Computed values

1. Al at the Σ5 (001) twist grain boundary in fcc Rh, 1.38 solute atoms per nm²: DFT (PBEsol) (remark: the same calculation in r2SCAN missed its lab check) minimum segregation energy over all sites, relative to the most stable bulk Rh site (negative if bound) -0.20 eV